First-principles data

r2SCAN predicts that a 2D slab of SbGaSe2Te (isotropic in-plane strain of -0.5%) (remark: doubtful) has an electron affinity χ of 4.23 eV.

PBE gives CuInPI (I212121) (+4.5% shear deformation between [010] and [001]) (remark: doubtful: the gap is so narrow that the bands may be inverted) a reciprocal of the direction-averaged inverse hole effective mass of 0.159 m_0.